First-principles data

tungsten disilicide (WSi₂) in I4/mmm, #139, Tiᵢ center by optB86b-vdW on r2SCAN geometries (remark: not checked against measurements; may not be converged with the cell's size) => solution energy of Ti relative to bulk Ti 6.19 eV
gas-phase dissociation ReMe3 → ReMe2 + CH3 by CCSD(T)//ωB97X-D3(BJ) (remark: not checked against measurements) => energy required to break the bond at T = 0 K 2.54 eV